compound, symmetry, system, functional, remark, result
Hg3PbTe5Zn, "R3m, #160", -, SOGGA11, -, hole mass (harmonic mean over directions) 0.643 m_e
CrNi5, P4/mmm, -, MS-B86bl, -, magnetic moment 0.46 μB/atom
AuGaO2, "R-3m, #166", at 10 GPa, HSE06, -, theoretical band gap 1.16 eV
YScPt4Al2, P-6m2, -, PBEsol, -, lowest optical phonon at the zone centre (negative if imaginary) 63.74 cm⁻¹; resistivity from phonons at 300 K (in the basal plane) 16.31 μΩ cm; resistivity from phonons at 300 K (along c) 28.54 μΩ cm; electron-phonon coupling constant λ 0.340; electrons' mean free path at 300 K 8.273 nm
Ca8AgPd3, P422, -, PET-MAD-S 1.6 (machine-learned potential), -, elastic constant C44 12.16 GPa; Poisson's ratio (Hill average) 0.312; longitudinal speed of sound in a polycrystal 3.903 km/s; transverse speed of sound in a polycrystal 2.042 km/s; elastic Debye temperature 222.7 K
CdI2-type silicon disulfide, -, "biaxial ε_∥ = +3%, (0001) plane", HSE06+BSE, -, binding energy of the lowest direct exciton 0.366 eV
Ge3Si2Sn, "I-4m2, #119", -1% axial strain in the [001] direction, r2SCAN-L, -, volume 23.6 Å³/atom
N3OZr4, "Cmmm, #65", -, PBEsol, -, theoretical band gap 0.00 eV
LaReSi2, "Cmcm, #63", -, r2SCAN, without LO-TO splitting, highest zone-center phonon 416 cm-1
AsNiSe, "Pmn2_1, #31", -, PBEsol, -, transverse speed of sound in a polycrystal 2.735 km/s; elastic Debye temperature 356.6 K
Bi2O2S, P-3m1, -1% biaxial strain in the (0001) plane, TASK, -, theoretical smallest direct gap 3.026 eV
Cu2Ga2Hg2S5Te, "P1, #1", -, mTASK, doubtful, hole mass (harmonic mean over directions) 0.755 m_e
CuGaNiRh, "F-43m, #216", -, vdW-DF3-opt2, -, volume 12.4 Å³/atom
CdMg3Se8Zn4, "P3m1, #156", -, DD-r2SCANH, -, theoretical smallest direct gap 2.682 eV
LiMgNaS2, "I-4m2, #119", -, PET-OMAD-S (machine-learned potential), -, formation energy -1.24 eV/atom
SrNiSeO6, P312, at 4 GPa, SG4, without LO-TO splitting, highest zone-center phonon 717 cm-1
Sn3SSe5, P3m1, -, LDA, doubtful: it includes the strain energy of another functional's geometry, formation energy -0.35 eV/atom
TiVAl2, P4/mmm, -, GAM, -, formation energy -0.34 eV/atom
F6FeV, "R-3, #148", "biaxial ε_∥ = -2%, (0001) plane", HSE12, -, volume 13.0 Å³/atom
Hf2S2Se3TeV, "Cm, #8", -, rVV10, -, density of states within about 0.4 eV of the Fermi level 0.430 states/eV per atom; spin polarisation near the Fermi level 40.41 %; largest spin moment on one atom 1.146 μB; energy of mixing from Hf3S2Se3Te and V3S2Se3Te in the Cm structure 37.76 meV/atom
As4GaIn4Sb, "I-4m2, #119", -, PBE0, -, theoretical smallest direct gap 0.715 eV
C5SiTi4W2, "P3m1, #156", -, HSE06, -, density of states within about 0.4 eV of the Fermi level 0.366 states/eV per atom
AgGaZr, "Amm2, #38", -, PBEsol, doubtful: it relaxed to a cell whose proportions differ from the given one's by over 8%, density of states within about 0.4 eV of the Fermi level 0.621 states/eV per atom; highest zone-centre vibration of the computed cell 230.9 cm⁻¹
SeTe2Y3, "P-3m1, #164", -, HSE06, -, volume 27.1 Å³/atom